Computed values

Task: estimate the HSE06 result for a defect pair of In-site Zn and In-site Hf (ZnIn–HfIn) in bixbyite In2O3 (space group Ia-3) (lowest formation energy configuration for each q) (remark: not checked against measurements).
Answer: defect relaxation volume for q = 0 -5.1 Å^3, lowest (most negative or least positive) strain derivative of the formation energy among defect orientations, (001) biaxial tension, q = 0 50 meV/%, max. slope of formation energy vs. (001) biaxial tensile strain across orientational variants of the defect, charge 0 67 meV/%, dE_f/dε for uniaxial stress ∥ [110] (ε > 0 in tension, q = 0, min. over orientations) 14 meV/% and highest slope of formation energy vs. tensile strain among defect orientations, uniaxial stress along [110], charge 0 31 meV/%

Q: What does r2SCAN give for a defect pair of Ga-site Cu and an As-on-Ga antisite defect (CuGa–AsGa) in ZB GaAs (lowest formation energy configuration for each q)?
A: The relaxation volume at charge +1, Fermi level at the top of the valence band is -0.7 Å^3, the relaxation volume (charge state +1, electron reservoir at the CBM) is 17.0 Å^3, the lower bound over defect orientations of the formation energy change per unit tensile biaxial strain in the (001) plane, charge +1, Fermi level at VBM is -11 meV/%, the upper bound over defect orientations of the formation energy change per unit tensile biaxial strain in the (001) plane, charge +1, Fermi level at VBM is 34 meV/%, the rate of change of the formation energy with uniaxial-stress tensile strain along [110], q = +1, Fermi energy at the valence band edge, lowest value over orientations is -16 meV/% and the upper limit over orientations of the formation energy vs. tensile strain slope, uniaxial stress along [110], charge +1, Fermi energy at the valence band edge is 50 meV/%.

Q: What does DD-r²SCAN give for a defect pair of a Sn-site vacancy and Sn-site Sb (VSn–SbSn) in rutile SnO2 (lowest formation energy configuration for each q) (remark: not checked against measurements)?
A: The relaxation volume at charge -2, Fermi level at the top of the valence band is 4.4 Å^3 and the relaxation volume (charge state -2, electron reservoir at the CBM) is -12.9 Å^3.

Task: estimate the r2SCAN result for Zn on Ga's site next to Zn on Ga's site in beta-Ga2O3 (space group C2/m) (in its lowest form at each charge) (remark: not checked against measurements).
Answer: relaxation volume at charge -1, Fermi level at the top of the valence band 5.9 Å^3 and relaxation volume (charge state -1, electron reservoir at the CBM) -1.3 Å^3

Task: estimate the DD-r²SCAN result for Cl on O's site next to Cl on O's site in alpha-Al2O3 (space group R-3c) (in its lowest form at each charge) (remark: not checked against measurements).
Answer: defect relaxation volume for q = 0 31.4 Å^3, slope of the defect formation energy versus biaxial strain in the (001) plane (tensile positive) for charge state 0 -941 meV/%, dE_f/dε for uniaxial stress ∥ [100] (ε > 0 in tension, q = 0, min. over orientations) -357 meV/% and highest slope of formation energy vs. tensile strain among defect orientations, uniaxial stress along [100], charge 0 -306 meV/%

Q: What does r2SCAN give for a defect pair of O-site N and O-site C (NO–CO) in HfO2 (space group Pca21) (lowest formation energy configuration for each q) (remark: not checked against measurements)?
A: The relaxation volume at charge +1, Fermi level at the top of the valence band is 4.8 Å^3, the relaxation volume (charge state +1, electron reservoir at the CBM) is 6.6 Å^3, the biaxial strain coefficient of the formation energy ((001) plane, tensile strain positive) in charge state +1, Fermi energy at the valence-band maximum is -297 meV/% and the strain derivative of the defect formation energy under uniaxial tension along [100], charge state +1, Fermi level at the VBM is -137 meV/%.

Task: estimate the HSEsol result for Ta on Zr's site next to Y on Zr's site in monoclinic ZrO2 (space group P21/c) (in its lowest form at each charge) (remark: not checked against measurements).
Answer: defect relaxation volume for q = 0 2.0 Å^3, slope of the defect formation energy versus biaxial strain in the (001) plane (tensile positive) for charge state 0 -33 meV/% and formation energy change per unit tensile strain under [100] uniaxial stress, defect charge 0 -12 meV/%

Q: What does r2SCAN give for interstitial I (I_i) diffusion in NiSi (space group Pnma) (resting state I_Si plus kicked-out Si, rate-limiting saddle of three-dimensional migration, CN = 2 Ni + 5 Si, off-lattice host Ni and Si) (remark: rough, from a coarse k-mesh)?
A: The V_rel is 39.4 Å^3.

Task: estimate the r2SCAN result for a defect pair of Al-site Si and Al-site Sc (SiAl–ScAl) in wurtzite AlN (space group P63mc) (lowest formation energy configuration for each q) (remark: not checked against measurements).
Answer: relaxation volume at charge +1, Fermi level at the top of the valence band 3.6 Å^3, relaxation volume (charge state +1, electron reservoir at the CBM) 10.4 Å^3, biaxial strain coefficient of the formation energy ((001) plane, tensile strain positive) in charge state +1, Fermi energy at the valence-band maximum -20 meV/%, rate of change of the formation energy with uniaxial-stress tensile strain along [100], q = +1, Fermi energy at the valence band edge, lowest value over orientations -23 meV/% and upper limit over orientations of the formation energy vs. tensile strain slope, uniaxial stress along [100], charge +1, Fermi energy at the valence band edge 2 meV/%

Task: estimate the DD-r²SCAN result for a defect pair of Ga-site Sn and Ga-site Cd (SnGa–CdGa) in hexagonal GaN (lowest formation energy configuration for each q) (remark: not checked against measurements).
Answer: defect relaxation volume for q = 0 14.7 Å^3, slope of the defect formation energy versus biaxial strain in the (001) plane (tensile positive) for charge state 0 -301 meV/%, dE_f/dε for uniaxial stress ∥ [100] (ε > 0 in tension, q = 0, min. over orientations) -104 meV/% and highest slope of formation energy vs. tensile strain among defect orientations, uniaxial stress along [100], charge 0 -100 meV/%

Q: What does r2SCAN give for the V_Zr–F complex in ZrB2 (space group P6/mmm) (nearest neighbors of F: 1 B) (remark: rough, from a coarse k-mesh)?
A: The V_rel is 0.9 Å^3.

Task: estimate the DD-r²SCAN result for a defect pair of Ge-site P and O-site N (PGe–NO) in α-quartz GeO2 (space group P3121) (lowest formation energy configuration for each q) (remark: not checked against measurements).
Answer: defect relaxation volume for q = 0 -8.2 Å^3, slope of the defect formation energy versus biaxial strain in the (001) plane (tensile positive) for charge state 0 20 meV/%, dE_f/dε for uniaxial stress ∥ [100] (ε > 0 in tension, q = 0, min. over orientations) -6 meV/% and highest slope of formation energy vs. tensile strain among defect orientations, uniaxial stress along [100], charge 0 21 meV/%

Task: estimate the DD-r²SCAN result for a defect pair of a monovacancy and Bi on a lattice site (VSi–BiSi) in Si-I (lowest formation energy configuration for each q) (remark: the spin is unsure).
Answer: relaxation volume at charge -1, Fermi level at the top of the valence band -1.0 Å^3, relaxation volume (charge state -1, electron reservoir at the CBM) 1.7 Å^3, biaxial strain coefficient of the formation energy ((001) plane, tensile strain positive) in charge state -1, Fermi energy at the valence-band maximum 8 meV/%, rate of change of the formation energy with uniaxial-stress tensile strain along [110], q = -1, Fermi energy at the valence band edge, lowest value over orientations 1 meV/% and upper limit over orientations of the formation energy vs. tensile strain slope, uniaxial stress along [110], charge -1, Fermi energy at the valence band edge 7 meV/%

Q: What does DD-r²SCAN give for a defect pair of a Si-site vacancy and O-site S (VSi–SO) in alpha-quartz SiO2 (space group P3221) (lowest formation energy configuration for each q) (remark: depends on the cell's size; not checked against measurements)?
A: The relaxation volume at charge -2, Fermi level at the top of the valence band is -0.1 Å^3, the relaxation volume (charge state -2, electron reservoir at the CBM) is -41.4 Å^3, the biaxial strain coefficient of the formation energy ((001) plane, tensile strain positive) in charge state -2, Fermi energy at the valence-band maximum is -43 meV/%, the rate of change of the formation energy with uniaxial-stress tensile strain along [100], q = -2, Fermi energy at the valence band edge, lowest value over orientations is -49 meV/% and the upper limit over orientations of the formation energy vs. tensile strain slope, uniaxial stress along [100], charge -2, Fermi energy at the valence band edge is 0 meV/%.

Q: What does HSE06 give for a defect pair of Si-site vanadium and a C-on-Si antisite defect in 4H-SiC (lowest formation energy configuration for each q) (remark: not checked against measurements)?
A: The relaxation volume at charge -1, Fermi level at the top of the valence band is -4.2 Å^3, the relaxation volume (charge state -1, electron reservoir at the CBM) is -4.5 Å^3, the biaxial strain coefficient of the formation energy ((001) plane, tensile strain positive) in charge state -1, Fermi energy at the valence-band maximum is 101 meV/%, the rate of change of the formation energy with uniaxial-stress tensile strain along [100], q = -1, Fermi energy at the valence band edge, lowest value over orientations is 13 meV/% and the upper limit over orientations of the formation energy vs. tensile strain slope, uniaxial stress along [100], charge -1, Fermi energy at the valence band edge is 57 meV/%.

Q: What does HSE06 give for a defect pair of a Si-on-N antisite defect and Si-site Mg (SiN–MgSi) in beta-Si3N4 (lowest formation energy configuration for each q) (remark: not checked against measurements)?
A: The relaxation volume at charge +1, Fermi level at the top of the valence band is 2.4 Å^3, the relaxation volume (charge state +1, electron reservoir at the CBM) is 4.7 Å^3, the biaxial strain coefficient of the formation energy ((001) plane, tensile strain positive) in charge state +1, Fermi energy at the valence-band maximum is -183 meV/%, the rate of change of the formation energy with uniaxial-stress tensile strain along [100], q = +1, Fermi energy at the valence band edge, lowest value over orientations is -107 meV/% and the upper limit over orientations of the formation energy vs. tensile strain slope, uniaxial stress along [100], charge +1, Fermi energy at the valence band edge is 1 meV/%.